ordered TiSi₀.₅Ge₀.₅ (010) surface [Cmmm, #65], 8.6 Å thick film by DFT (PBEsol) → density of states within about 0.2 eV of the Fermi level 0.749 states/eV per atom
B2 CoFe [Pm-3m], (110) surface, 5.9 Å film by DFT (PBEsol) → surface energy 2.7 J/m2
CuPt-ordered In₀.₅Ga₀.₅Sb (112̄0) surface, 4.5 Å thick film by DFT (PBEsol) → surface energy 0.4 J/m2
B2 TiZn, point defect V_Zn×, 32-atom simulation cell, Zn-rich chemical potentials by MACE-MPA-0 (machine-learned potential) → defect formation energy 1.8 eV